First-principles data

orthorhombic MgScGaSe4 [P222] by HSE06 hybrid DFT => average volume per atom 28 Å3/atom
orthorhombic ScTiN [Pnma] by DFT (PBEsol) => electronic DOS in a window of about ±0.4 eV centered on the Fermi energy 0.778 states/eV per atom
trigonal ordered AlAs0.125Sb0.875 [P3m1], Ge_Al center (site 6 of 8), sublattice concentration 1/32 by HSE06 hybrid DFT (remark: doubtful) => total spin magnetic moment of the cell 0.000 μB, maximum local spin moment 0.000 μB
tetragonal TiNb2Pt [P42/mmc], neutral Nb_Ti center, 32-atom simulation cell by r2SCAN+SOC (remark: doubtful: the k-mesh, or the interpolation on it, may be too coarse) => electronic DOS in a window of about ±0.4 eV centered on the Fermi energy 0.827 states/eV per atom
rhombohedral Zn2TaNb3N8 [R-3m] by DFT-LDA => E_form -1.3 eV/atom
Li4Mg2SiGe [Cmm2] by HSE06 hybrid DFT => calculated width of the largest electronic gap close to EF 0.392 eV, calculated E_gap (HOMO-LUMO) 0.392 eV
monoclinic YMoN3 [C2/c] by DFT-LDA (remark: doubtful: it includes the strain energy of another functional's geometry) => E_form -1.5 eV/atom
rhombohedral InGa5AlAs7 [R3m], neutral V_Ga center (site 2 of 5), 42-atom supercell, elemental reference states by AM05 (remark: doubtful: it includes the strain energy of another functional's geometry) => formation enthalpy 3.3 eV
BaMgGa3, (100)-oriented film, approximately 14 Å thick, with Al on the outermost Ga sites by HISS => electronic DOS in a window of about ±0.2 eV centered on the Fermi energy 0.381 states/eV per atom
HfAsP [P4/nmm], (100) surface, 14.3 Å film by HISS => vacuum work function 4.4 eV
tetragonal ScTa2Al4 [I4/mmm], W_Sc center, sublattice concentration 1/4 by r2SCAN meta-GGA => lattice parameter a 6.701 angstrom, c lattice constant 5.396 angstrom, average nearest-neighbor distance at the 4-coordinate dopant site 2.753 angstrom, relative variation of the volume per atom -1.934 %
monoclinic HgZn3SSe3(010) surface [Cm], film thickness 8.0 Å by DFT (PBEsol) => E_vac − E_VBM 5.7 eV
Cs2UBr6 [Fm-3m], (111) surface, 6.4 Å film by r2SCAN meta-GGA (remark: doubtful: the run may have ended in a false, metastable or unconverged electronic or spin state) => E_vac − E_VBM 4.7 eV
monoclinic Hf3NiSi3 [C2/m], Ga_Si center (next to 7 Hf, 1 Ni and 1 Si), sublattice concentration 1/18 by HSE06 hybrid DFT (remark: doubtful: it includes the strain energy of another functional's geometry) => ΔE_sub 0.8 eV
monoclinic LaY3Au4Ge4 [C2/m] by DFT (PBEsol) => electronic DOS in a window of about ±0.4 eV centered on the Fermi energy 0.430 states/eV per atom
trigonal CsKSeF6 [P312], neutral Cs_i center, 27-atom supercell, elemental reference states by DFT (PBEsol) => formation enthalpy -0.2 eV